GaSe-type Ga2SeTe bilayer in AbbA BaaB stacking with the layers facing each other through their Se planes, each layer Se-Ga-Ga-Te from the interface outward, sites lettered from the bottom, anions in capitals by r2SCAN+rVV10 (remark: not checked against measurements) => VBM relative to the vacuum level above (at 0.07 of the way from Γ to K) -5.232 eV, wavefunction weight on layer 1 from the bottom at the valence band edge Ev 50 %, wavefunction weight on layer 2 from the bottom at the valence band edge Ev 50 %, conduction band minimum at Γ relative to the top vacuum level -3.730 eV, fraction of the CBM state localized on layer 1 from the bottom 50 %, fraction of the CBM state localized on layer 2 from the bottom 50 %
TaB2 (P6/mmm, hexagonal), Cl bound to the Ta vacancy, Cl next to 10 B and 2 Ta, including the vacancy's formation, Cl taken from Cl2 gas, removed Ta referred to the pure element by DFT-r2SCAN (remark: not checked against measurements; the real crystal is probably full of vacancies, unlike this ideal one) => dissolution energy neglecting zero-point vibrations 6.90 eV, ZPE-corrected solution energy 6.94 eV
elementary step CH3CH(CH3)OH* ⟶ CH3C(CH3)OH* + H* on a Ru(0001) surface precovered with trimethylenemethane, C(CH2)3, at 2.9 nm⁻², 1.02 nm² cell, tmm: trimethylenemethane by RPBE//rev-vdW-DF2 (remark: it binds differently on the clean surface) => coverage-induced shift of the transition-state energy from its clean-surface value, both relative to the gas phase 1.97 eV
otherwise H-covered Si(110), reaction SiH3Cl(g) → SiH2Cl* + H* (dissociative adsorption) at two top atoms that face each other across a trough (bare Si and bare Si), 1.25 nm² cell by r2SCAN+rVV10 => d(Si–Si) at the TS (bond formed) 3.00 Å, d(H–Si) at the TS (bond formed) 2.19 Å, TS bond length of the Si–H bond that is cleaved 1.56 Å, lower bound on ν‡ (imaginary mode, absolute value) 412 cm^-1
tetragonal SrTiO3(001) (TiO2 termination), clean at the outset, carrying 9.9 adsorbed HF per nm², reaction HF(g) → HF(surface, split or whole), 1.21 nm² cell by r2SCAN+rVV10 (remark: not checked against measurements; a rebuilt layer, which a real surface needn't reach) => mean energy change of the reaction on going from zero to this coverage -1.68 eV, mean differential reaction energy over the coverage step from 7.4 per nm² to this coverage -1.16 eV
SnO2 (P42/mnm) with Nb on 4.17% of the Sn sites (1.1×10²¹ cm⁻³), periodic array of neutral dopants, at the undoped r2SCAN lattice, no spin-orbit coupling by HSE06 on r2SCAN geometries (remark: not checked against measurements) => ε̄_d(maj) − EV of the Nb d level in the conduction band, majority spin 5.71 eV, bottom edge of the Nb d level (majority spin) in the CB relative to the VBM 5.49 eV, maximum energy of the majority-spin Nb d-like conduction-band resonance above E_VBM 5.86 eV, percent occupancy of the majority-spin Nb d resonant level in the conduction band 0.0 %, localization on Nb of the majority-spin Nb d level in the CB 72 %
zinc-blende Si0.5Ge0.5, silicon-site manganese, an ordered alloy, charge -1, spin 2, about Cs symmetry by DD-PBE0 on HSE06 geometries (remark: may be spin-contaminated) => total spin population on the Ge atoms -0.19 electrons, total spin population on the Mn atoms 4.16 electrons, total spin population on the Si atoms 0.03 electrons
amorphous indium zinc oxide with an atomic In:Zn ratio of 1:3, Zn atom (bonded to 4 O at 1.93 to 2.14 Å), defect-free, quenched sample 7 by DFT-r2SCAN (remark: such values missed their lab check; a learned potential made the glass) => ⁶⁷Zn quadrupole coupling C_Q (eQV_zz/h) 20.4 MHz, electric-field-gradient (EFG) asymmetry η 0.76
amorphous indium zinc oxide with an atomic In:Zn ratio of 1:5, Zn atom (neighbours O at 1.94, 1.97 and 1.97 Å; H at 1.69 Å; nearest metal Zn at 2.90 Å; 1.69 Å from the defect) at two interstitial H from a split H2 (charge 0; as one H on metal and a hydroxyl; the metals nearest to either H are Zn at 1.7 Å, Zn at 1.7 Å, Zn at 2.3 Å, Zn at 2.4 Å and Zn at 2.6 Å) by HSE06 ΔSCF on r2SCAN geometries (remark: not checked against measurements; a learned potential made the glass) => XPS chemical shift ΔEb of the Zn 2p level relative to its mean in the defect-free film 0.12 eV
hexagonal La2O3, pair made of oxygen-site nitrogen and lanthanum-site aluminum, charge +4, at a 4-fold site of O, C1 symmetry, local vibrational mode: the 2nd highest of 6, an asymmetric O-N-O stretch by PBEsol at r2SCAN's lattice (remark: its lab check passed, but had no case like this) => harmonic vibrational wavenumber 949 cm^-1
cleavage of SiH3N(CH3)2* into SiH2N(CH3)2* + H* on a NiSi2(111) slab terminated by Si and pre-covered by 7.8 CO per nm², 1.15 nm² cell by harmonic transition-state theory on RPBE//rev-vdW-DF2 (remark: the layer has a lower arrangement that the search missed; the layer is metastable; any barrier to entering the layer is left out; may be too fast, as any rise to the separated fragments isn't counted) => log10 γ (reaction probability per gas-phase collision with the surface, no blocking by the layer, 300 °C) -19.1
ferroelectric orthorhombic ZrO2 (space group Pca21) with 6.25% of the anion sites occupied by S, stress-free, Zr32O60S4 cell, uniform polarization reversal through the tetragonal structure by r2SCAN+rVV10 (remark: the tetragonal structure is distorted) => cell volume per cation at the saddle point 35.84 Å3, calculated bandgap energy (at the transition state) 2.41 eV
F monomer on bare NiAl(110) by rev-vdW-DF2 (remark: the same calculation in r2SCAN+rVV10 missed its lab check on barriers) => hopping barrier along the easiest diffusion direction 0.092 eV, adatom migration barrier for hopping in the second most favourable direction 1.001 eV
β-Si3N4(0001) with NH2 at 6.0 × 10¹⁴ cm⁻² and NH at 6.0 × 10¹⁴ cm⁻², reaction N-SiH(NMe2)2* + NH2 → N-SiH(NMe2)(NMeCH2)* + NH3 (hydrogen abstraction by a radical; following N-H* + SiH(NMe2)3 → N-SiH(NMe2)2* + HNMe2; the grafted Si is bonded to one NH of the surface), 1.50 nm² cell by HSE06-D3(BJ)//r2SCAN+rVV10 with a CCSD(T) cluster correction (remark: not checked against measurements) => E_rxn (non-interacting reactants to non-interacting products) -0.69 eV, ΔE (separated reactants → adsorbed products, before desorption) -0.85 eV, energy cost of releasing the product molecule from the surface into the gas phase 0.16 eV
NbB2 (P6/mmm, hexagonal), fluorine diffusing interstitially, in the slowest direction, along [001] by RPBE + harmonic transition-state theory on rescaled r2SCAN geometries and vibrations (remark: not checked against measurements; the real crystal is probably full of vacancies, unlike this ideal one; most of the impurity would be trapped at vacancies, so a measured diffusivity would be lower) => log10 of the diffusion coefficient in m²/s at 100 °C -18.2, log10 of the diffusion coefficient in m²/s at 400 °C -12.6, log10 of the diffusion coefficient in m²/s at 800 °C -10.0, activation energy for diffusion from the Arrhenius slope at 400 °C 0.93 eV, log10 D0 (D0 in m²/s, T = 400 °C) -5.7
a single Co adatom on Al(111) under 3% of biaxial tension by r2SCAN+rVV10 => distance to the closest Al atom at the transition state for the easiest surface hop 2.39 Å, saddle-point height over the outermost atom of the clean surface, lowest-energy hopping path 1.66 Å, atoms-in-molecules (AIM) charge at the saddle point of the minimum-barrier hop -1.16 e, abs(ms) of the adatom from Hirshfeld partitioning, saddle point of the lowest-barrier hop 1.99 μ_B